Relaxed structures from a DFT study of Se on Ge's site at the perfect screw dislocation in Ge (Fd-3m)

They can include metastable forms and reference structures, such as a clean host or a free molecule. Learned potentials proposed many of the starting structures, and made any amorphous part.

The defect in the dipole's cell (Ge575Se), relaxed in r2SCAN:
576
Lattice="21.2816 -19.7002 2.0054 20.7081 19.7002 -2.014 0 0 16.0607" pbc="T T T"
Ge 30.159 10.266 -0.964
Ge 13.866 6.902 -0.657
Ge 27.817 7.038 -0.723
Ge 13.869 9.36 -0.727
Ge 27.826 9.489 -0.741
Ge 16.187 10.198 -0.582
Ge 23.171 10.285 -0.551
Ge 16.187 12.657 -0.559
Ge 25.485 13.593 -0.598
Ge 18.553 6.132 -0.48
Ge 25.508 6.194 -0.526
Ge 20.865 6.979 -0.461
Ge 20.855 9.439 -0.516
Ge 23.165 12.747 -0.513
Ge 18.5 13.504 -0.482
Ge 25.522 3.738 -0.365
Ge 18.477 15.963 -0.362
Ge 23.219 2.886 -0.289
Ge 18.588 3.675 -0.329
Se 32.208 3.985 -0.253
Ge 20.783 16.818 -0.331
Ge 20.719 19.274 -0.088
Ge 27.883 -0.371 0.04
Ge 16.45 0.375 -0.027
Ge 40.815 0.398 -0.031
Ge 14.192 -0.478 0.051
Ge 5.841 0.473 0.076
Ge 36.078 3.617 0.099
Ge 25.755 -3.661 0.421
Ge 14.115 -2.942 0.375
Ge 30.125 0.529 0.385
Ge 5.72 2.921 0.361
Ge 28.075 -2.812 0.568
Ge 8.052 3.671 0.622
Ge 11.835 -3.877 0.67
Ge 8.047 6.15 0.727
Ge 11.821 -6.296 0.752
Ge 30.456 -6.967 0.869
Ge 31.312 7.073 1.043
Ge 10.358 9.422 1.007
Ge 31.327 9.51 1.026
Ge 9.465 -6.975 1.099
Ge 10.361 6.953 1.089
Ge 32.769 -6.157 1.214
Ge 12.694 10.199 1.229
Ge 32.754 -3.671 1.307
Ge 28.964 6.304 1.285
Ge 26.668 10.296 1.317
Ge 7.066 -2.773 1.437
Ge 12.759 2.795 1.405
Ge 15.052 6.103 1.4
Ge 17.364 9.392 1.439
Ge 24.344 9.472 1.443
Ge 26.67 12.763 1.36
Ge 15 13.509 1.413
Ge 35.07 -2.871 1.524
Ge 28.859 3.887 1.502
Ge 17.372 6.935 1.499
Ge 24.349 7.012 1.492
Ge 19.679 10.239 1.488
Ge 19.67 12.697 1.518
Ge 21.983 13.543 1.516
Ge 4.751 -3.64 1.557
Ge 15.076 3.642 1.556
Ge 22.036 6.164 1.557
Ge 21.955 16 1.644
Ge 10.759 -0.569 1.672
Ge 19.759 2.851 1.717
Ge 26.619 2.919 1.684
Ge 22.062 3.704 1.706
Ge 34.933 -0.388 1.8
Ge 37.283 0.372 1.91
Ge 17.542 -0.459 2.042
Ge 24.375 -0.406 2.016
Ge 2.293 0.437 1.967
Ge 12.976 0.367 1.966
Ge 19.843 0.397 1.994
Ge 26.632 0.45 1.953
Ge 6.981 -0.338 2.104
Ge 20.056 -16.847 2.246
Ge 37.111 2.814 2.208
Ge 22.358 -15.988 2.281
Ge 22.232 -3.707 2.309
Ge 17.595 -2.916 2.281
Ge 22.322 -13.53 2.418
Ge 19.948 -7.011 2.437
Ge 22.263 -6.165 2.449
Ge 15.288 -3.759 2.384
Ge 24.537 -2.853 2.359
Ge 4.552 3.74 2.375
Ge 15.31 -13.631 2.538
Ge 17.641 -12.785 2.45
Ge 24.636 -12.687 2.501
Ge 17.636 -10.32 2.516
Ge 24.632 -10.226 2.54
Ge 19.956 -9.472 2.474
Ge 15.299 -6.216 2.523
Ge 26.952 -6.923 2.622
Ge 10.626 -2.893 2.616
Ge 12.974 -9.495 2.748
Ge 26.948 -9.381 2.683
Ge 12.986 -7.044 2.745
Ge 29.305 -3.648 2.703
Ge 32.459 3.604 2.695
Ge 29.289 -6.123 2.815
Ge 9.211 3.008 2.753
Ge 32.48 6.067 2.926
Ge 9.11 0.599 3.04
Ge 30.069 0.652 3.033
Ge 30.151 10.309 3.089
Ge 33.974 -7.044 3.219
Ge 8.294 -6.123 3.18
Ge 11.551 6.114 3.167
Ge 8.314 -3.65 3.285
Ge 31.613 -2.874 3.349
Ge 11.56 3.642 3.313
Ge 13.863 9.399 3.29
Ge 27.826 9.499 3.316
Ge 30.165 3.068 3.384
Ge 13.874 6.932 3.362
Ge 27.821 7.041 3.354
Ge 16.187 10.217 3.418
Ge 16.176 12.679 3.431
Ge 25.482 13.579 3.406
Ge 36.259 -3.719 3.53
Ge 18.548 6.122 3.533
Ge 25.505 6.206 3.508
Ge 20.853 9.431 3.496
Ge 23.169 10.276 3.464
Ge 23.164 12.736 3.498
Ge 18.494 13.515 3.524
Ge 3.55 -2.84 3.622
Ge 16.267 2.814 3.625
Ge 20.861 6.971 3.552
Ge 18.471 15.976 3.641
Ge 38.578 -2.904 3.653
Ge 18.579 3.664 3.685
Ge 25.49 3.749 3.681
Ge 20.779 16.825 3.678
Ge 23.203 2.888 3.754
Ge 38.522 -0.445 3.875
Ge 27.955 -0.341 3.915
Ge 40.827 0.402 3.944
Ge 20.703 19.28 3.939
Ge 3.388 -0.395 3.961
Ge 21.002 -0.429 4.035
Ge 16.312 0.367 3.995
Ge 23.284 0.432 4.013
Ge 33.935 0.441 3.984
Ge 13.993 -0.494 4.101
Ge 5.645 0.458 4.052
Ge 18.767 -16.035 4.234
Ge 23.532 -16.811 4.256
Ge 18.76 -3.741 4.306
Ge 21.065 -2.885 4.286
Ge 31.75 -0.555 4.314
Ge 18.814 -13.579 4.437
Ge 21.137 -12.731 4.431
Ge 18.782 -6.2 4.439
Ge 25.737 -3.648 4.433
Ge 14.114 -2.942 4.389
Ge 5.729 2.921 4.371
Ge 35.997 3.633 4.365
Ge 25.809 -13.504 4.51
Ge 21.13 -10.27 4.484
Ge 16.464 -9.507 4.544
Ge 23.451 -9.425 4.53
Ge 16.468 -7.044 4.515
Ge 23.446 -6.962 4.483
Ge 14.104 -12.825 4.622
Ge 25.766 -6.115 4.582
Ge 11.78 -3.688 4.647
Ge 28.051 -2.78 4.554
Ge 33.658 2.854 4.649
Ge 28.129 -12.688 4.689
Ge 14.15 -10.363 4.69
Ge 28.128 -10.23 4.706
Ge 8.003 3.859 4.674
Ge 11.778 -6.166 4.757
Ge 8.004 6.278 4.756
Ge 30.464 -6.985 4.89
Ge 30.456 -9.446 4.963
Ge 31.331 6.982 4.957
Ge 10.364 9.427 5.023
Ge 31.338 9.439 5.021
Ge 9.454 -6.936 5.144
Ge 10.358 6.966 5.097
Ge 32.818 -6.291 5.216
Ge 32.829 -3.869 5.286
Ge 29.02 6.161 5.309
Ge 12.693 10.208 5.274
Ge 26.646 10.326 5.339
Ge 7.077 -2.817 5.42
Ge 15.05 6.089 5.412
Ge 17.362 9.395 5.443
Ge 26.65 12.781 5.386
Ge 15.021 13.469 5.441
Ge 12.771 2.757 5.452
Ge 28.974 3.682 5.465
Ge 17.37 6.933 5.51
Ge 24.337 7.016 5.516
Ge 24.335 9.476 5.466
Ge 19.68 10.239 5.498
Ge 19.672 12.7 5.523
Ge 21.988 13.549 5.524
Ge 4.758 -3.661 5.558
Ge 35.109 -2.93 5.56
Ge 15.085 3.621 5.575
Ge 22.027 6.169 5.577
Ge 21.964 16.009 5.649
Ge 9.079 0.549 5.68
Ge 19.746 2.853 5.738
Ge 26.666 2.922 5.693
Ge 22.045 3.711 5.735
Ge 35.184 -0.465 5.859
Ge 26.81 0.471 5.937
Ge 17.537 -0.462 6.009
Ge 6.863 -0.388 5.967
Ge 24.5 -0.397 6.031
Ge 2.296 0.435 6.024
Ge 19.819 0.397 5.985
Ge 37.445 0.373 5.953
Ge 12.859 0.323 6.13
Ge 19.997 -16.844 6.205
Ge 22.322 -15.998 6.26
Ge 22.241 -3.697 6.329
Ge 17.585 -2.917 6.287
Ge 37.271 2.818 6.268
Ge 22.319 -13.539 6.425
Ge 15.282 -3.767 6.403
Ge 24.552 -2.844 6.385
Ge 4.546 3.739 6.367
Ge 17.64 -12.766 6.474
Ge 24.636 -12.696 6.511
Ge 17.642 -10.306 6.536
Ge 19.96 -9.462 6.494
Ge 19.954 -7.003 6.456
Ge 15.297 -6.226 6.528
Ge 22.27 -6.156 6.467
Ge 15.321 -13.608 6.575
Ge 24.627 -10.237 6.551
Ge 26.946 -6.954 6.628
Ge 9.212 2.872 6.62
Ge 12.967 -9.506 6.723
Ge 26.954 -9.421 6.689
Ge 12.976 -7.045 6.709
Ge 29.269 -3.662 6.682
Ge 29.27 -6.134 6.821
Ge 10.627 -3.022 6.781
Ge 32.505 3.636 6.835
Ge 32.511 6.112 6.887
Ge 31.729 -0.605 6.952
Ge 10.729 -0.612 7.061
Ge 30.162 10.262 7.081
Ge 8.27 -6.111 7.22
Ge 31.625 -3.02 7.215
Ge 11.53 6.106 7.175
Ge 33.976 -7.036 7.284
Ge 8.273 -3.645 7.343
Ge 11.518 3.632 7.296
Ge 27.824 7.038 7.307
Ge 13.87 9.358 7.3
Ge 27.827 9.488 7.298
Ge 13.867 6.9 7.371
Ge 16.191 10.19 7.436
Ge 25.479 13.597 7.436
Ge 36.295 -3.78 7.543
Ge 30.188 2.899 7.462
Ge 25.514 6.196 7.514
Ge 20.85 9.442 7.516
Ge 23.166 10.29 7.483
Ge 16.195 12.644 7.45
Ge 23.159 12.752 7.519
Ge 18.505 13.497 7.541
Ge 3.569 -2.841 7.624
Ge 18.549 6.137 7.551
Ge 20.862 6.982 7.572
Ge 38.596 -2.922 7.678
Ge 16.281 2.822 7.655
Ge 18.583 3.679 7.71
Ge 25.522 3.739 7.693
Ge 18.49 15.955 7.656
Ge 20.793 16.815 7.692
Ge 33.874 0.332 7.836
Ge 23.22 2.89 7.764
Ge 38.562 -0.47 7.933
Ge 20.74 19.27 7.93
Ge 3.529 -0.392 7.98
Ge 20.979 -0.427 8.027
Ge 16.45 0.376 8.005
Ge 23.278 0.431 7.985
Ge 40.839 0.398 7.984
Ge 14.193 -0.479 8.083
Ge 27.851 -0.389 8.058
Ge 5.846 0.472 8.098
Ge 23.52 -16.806 8.246
Ge 18.87 -16.027 8.275
Ge 18.753 -3.732 8.318
Ge 21.059 -2.881 8.298
Ge 30.066 0.559 8.333
Ge 18.836 -13.571 8.446
Ge 21.15 -12.725 8.442
Ge 25.749 -3.668 8.448
Ge 14.116 -2.943 8.405
Ge 5.723 2.921 8.374
Ge 36.088 3.615 8.358
Ge 25.811 -13.504 8.529
Ge 21.139 -10.267 8.497
Ge 23.456 -9.424 8.543
Ge 16.462 -7.037 8.533
Ge 23.448 -6.965 8.498
Ge 18.777 -6.192 8.453
Ge 14.136 -12.784 8.636
Ge 16.467 -9.497 8.562
Ge 25.768 -6.129 8.594
Ge 28.067 -2.82 8.593
Ge 8.054 3.669 8.643
Ge 14.14 -10.316 8.706
Ge 28.124 -10.214 8.75
Ge 11.836 -3.879 8.701
Ge 33.779 2.744 8.653
Ge 28.123 -12.668 8.753
Ge 11.822 -6.3 8.783
Ge 8.047 6.148 8.754
Ge 30.46 -6.976 8.896
Ge 30.461 -9.443 8.977
Ge 31.356 6.953 8.975
Ge 10.357 9.415 9.037
Ge 31.359 9.422 9.028
Ge 9.466 -6.978 9.145
Ge 10.36 6.949 9.118
Ge 32.778 -6.18 9.244
Ge 32.787 -3.704 9.333
Ge 28.996 6.281 9.3
Ge 12.694 10.186 9.261
Ge 26.665 10.298 9.348
Ge 12.754 2.795 9.437
Ge 29.02 3.863 9.431
Ge 15.048 6.104 9.432
Ge 26.666 12.766 9.393
Ge 15.025 13.441 9.445
Ge 7.061 -2.768 9.472
Ge 17.368 6.939 9.531
Ge 24.348 7.015 9.523
Ge 17.359 9.398 9.471
Ge 24.34 9.475 9.476
Ge 19.674 10.241 9.52
Ge 21.978 13.546 9.549
Ge 4.746 -3.635 9.59
Ge 35.136 -2.99 9.556
Ge 15.069 3.642 9.588
Ge 22.036 6.166 9.591
Ge 19.666 12.698 9.551
Ge 10.756 -0.569 9.703
Ge 26.732 2.919 9.689
Ge 21.95 16.003 9.679
Ge 35.055 -0.555 9.798
Ge 19.76 2.854 9.757
Ge 22.065 3.706 9.75
Ge 37.358 0.35 9.941
Ge 24.381 -0.4 10.049
Ge 2.309 0.436 9.989
Ge 12.973 0.367 9.996
Ge 19.842 0.399 10.03
Ge 26.642 0.452 9.981
Ge 17.541 -0.458 10.076
Ge 6.975 -0.335 10.136
Ge 20.095 -16.844 10.22
Ge 37.394 2.808 10.221
Ge 22.385 -15.984 10.276
Ge 22.236 -3.703 10.339
Ge 17.594 -2.916 10.313
Ge 22.328 -13.527 10.439
Ge 15.286 -3.761 10.415
Ge 24.542 -2.848 10.387
Ge 4.567 3.741 10.391
Ge 17.659 -12.772 10.485
Ge 24.64 -12.685 10.526
Ge 17.646 -10.31 10.549
Ge 19.964 -9.465 10.506
Ge 19.953 -7.005 10.467
Ge 22.267 -6.16 10.479
Ge 15.339 -13.618 10.578
Ge 24.634 -10.225 10.567
Ge 26.955 -6.924 10.649
Ge 15.298 -6.219 10.553
Ge 10.623 -2.893 10.645
Ge 26.951 -9.382 10.711
Ge 29.314 -3.655 10.721
Ge 12.982 -9.502 10.77
Ge 12.985 -7.051 10.777
Ge 29.293 -6.129 10.841
Ge 9.201 3.007 10.784
Ge 32.611 3.607 10.887
Ge 32.568 6.085 10.902
Ge 30.104 0.59 10.964
Ge 9.105 0.598 11.072
Ge 30.165 10.271 11.079
Ge 8.29 -6.118 11.213
Ge 11.547 6.112 11.2
Ge 33.979 -7.062 11.253
Ge 8.31 -3.646 11.32
Ge 11.552 3.641 11.344
Ge 13.861 9.395 11.327
Ge 27.835 9.486 11.335
Ge 31.635 -2.901 11.359
Ge 30.244 2.986 11.351
Ge 13.87 6.93 11.396
Ge 27.833 7.025 11.359
Ge 25.477 13.582 11.437
Ge 25.516 6.201 11.529
Ge 20.848 9.434 11.528
Ge 16.187 10.208 11.463
Ge 23.164 10.279 11.494
Ge 16.179 12.665 11.487
Ge 23.16 12.739 11.531
Ge 36.313 -3.816 11.554
Ge 18.543 6.126 11.565
Ge 20.857 6.975 11.582
Ge 18.494 13.508 11.565
Ge 38.607 -2.935 11.683
Ge 3.544 -2.836 11.656
Ge 16.261 2.814 11.657
Ge 18.57 3.667 11.717
Ge 25.561 3.742 11.685
Ge 18.472 15.966 11.688
Ge 20.777 16.822 11.721
Ge 23.251 2.889 11.778
Ge 38.577 -0.477 11.9
Ge 27.983 -0.347 11.927
Ge 34.077 0.253 11.913
Ge 3.384 -0.392 11.997
Ge 16.309 0.367 12.026
Ge 23.296 0.434 12.047
Ge 40.871 0.389 11.973
Ge 20.704 19.276 11.99
Ge 13.99 -0.494 12.132
Ge 21.01 -0.425 12.067
Ge 5.64 0.461 12.087
Ge 23.556 -16.81 12.26
Ge 18.961 -16.026 12.258
Ge 18.765 -3.735 12.337
Ge 21.072 -2.881 12.316
Ge 31.804 -0.567 12.258
Ge 36.302 3.629 12.272
Ge 14.111 -2.943 12.419
Ge 5.718 2.923 12.406
Ge 18.852 -13.571 12.461
Ge 25.811 -13.503 12.537
Ge 21.163 -12.719 12.462
Ge 21.145 -10.26 12.514
Ge 16.474 -7.035 12.547
Ge 23.453 -6.956 12.512
Ge 18.789 -6.194 12.469
Ge 25.746 -3.644 12.458
Ge 34.111 2.635 12.542
Ge 14.175 -12.792 12.644
Ge 16.481 -9.495 12.577
Ge 23.462 -9.417 12.56
Ge 25.773 -6.111 12.611
Ge 28.064 -2.785 12.575
Ge 28.13 -12.689 12.718
Ge 14.164 -10.335 12.724
Ge 28.127 -10.232 12.735
Ge 11.777 -3.689 12.675
Ge 7.995 3.859 12.708
Ge 11.775 -6.168 12.782
Ge 8.001 6.278 12.788
Ge 30.46 -6.992 12.918
Ge 31.328 6.958 12.931
Ge 30.455 -9.452 12.992
Ge 31.345 9.431 13.03
Ge 10.355 6.966 13.129
Ge 10.361 9.427 13.055
Ge 9.46 -6.962 13.157
Ge 32.814 -6.306 13.246
Ge 32.825 -3.888 13.314
Ge 29.021 6.167 13.329
Ge 12.689 10.209 13.309
Ge 15.048 6.087 13.445
Ge 26.65 10.32 13.357
Ge 26.652 12.775 13.409
Ge 7.072 -2.811 13.452
Ge 12.764 2.757 13.483
Ge 29.075 3.689 13.453
Ge 17.367 6.932 13.547
Ge 24.34 7.013 13.535
Ge 17.36 9.394 13.487
Ge 24.337 9.472 13.489
Ge 19.678 10.238 13.534
Ge 15.012 13.469 13.496
Ge 4.753 -3.658 13.591
Ge 35.147 -3.057 13.563
Ge 15.079 3.62 13.607
Ge 22.028 6.168 13.601
Ge 19.671 12.699 13.564
Ge 21.987 13.548 13.561
Ge 9.075 0.55 13.714
Ge 26.733 2.917 13.712
Ge 22.056 3.709 13.745
Ge 21.961 16.008 13.69
Ge 35.262 -0.638 13.824
Ge 19.752 2.852 13.757
Ge 17.536 -0.462 14.038
Ge 6.857 -0.384 14.002
Ge 37.479 0.344 13.954
Ge 19.82 0.397 14.013
Ge 26.853 0.467 13.964
Ge 24.526 -0.391 14.06
Ge 2.295 0.434 14.068
Ge 20.123 -16.854 14.232
Ge 12.855 0.322 14.161
Ge 37.457 2.811 14.237
Ge 22.406 -15.995 14.291
Ge 17.586 -2.917 14.317
Ge 15.281 -3.766 14.433
Ge 22.251 -3.69 14.359
Ge 24.565 -2.839 14.414
Ge 4.548 3.74 14.418
Ge 22.337 -13.536 14.457
Ge 17.676 -12.76 14.504
Ge 24.648 -12.691 14.543
Ge 19.972 -9.455 14.525
Ge 19.961 -6.996 14.487
Ge 22.278 -6.15 14.497
Ge 15.368 -13.624 14.585
Ge 17.655 -10.3 14.568
Ge 24.634 -10.233 14.583
Ge 15.297 -6.224 14.558
Ge 12.968 -9.495 14.747
Ge 26.958 -9.418 14.72
Ge 12.973 -7.035 14.738
Ge 26.947 -6.953 14.658
Ge 29.262 -3.665 14.708
Ge 9.205 2.874 14.654
Ge 29.268 -6.135 14.85
Ge 10.626 -3.022 14.809
Ge 31.698 -0.606 14.892
Ge 32.457 6.333 14.976
Ge 10.726 -0.613 15.092
Ge 34.062 2.597 15.056
Ge 8.272 -6.119 15.231
Ge 31.609 -3.013 15.23
Ge 11.528 6.106 15.207
Ge 33.969 -7.033 15.322
Ge 11.514 3.633 15.329
Ge 8.274 -3.651 15.363
Ge 36.277 -3.775 15.617
Ge 29.955 2.876 15.62
Ge 38.582 -2.922 15.72
Ge 3.566 -2.841 15.661
Ge 33.891 0.221 15.67
Ge 16.283 2.821 15.68
Ge 38.532 -0.468 15.978
Ge 3.524 -0.392 16.022
Ge 23.284 0.428 16.008
Ge 20.982 -0.428 16.053
Ge 23.524 -16.808 16.31
Ge 19.006 -16.024 16.28
Ge 18.754 -3.733 16.347
Ge 21.061 -2.883 16.326
Ge 18.857 -13.573 16.479
Ge 21.164 -12.719 16.476
Ge 21.147 -10.262 16.529
Ge 23.452 -6.96 16.529
Ge 18.777 -6.194 16.482
Ge 25.811 -13.502 16.566
Ge 14.152 -12.787 16.65
Ge 16.466 -9.499 16.591
Ge 23.463 -9.419 16.575
Ge 16.46 -7.037 16.562
Ge 25.773 -6.124 16.625
Ge 14.129 -10.307 16.731
Ge 28.124 -12.665 16.787
Ge 28.124 -10.211 16.783
Ge 30.46 -9.436 17.01
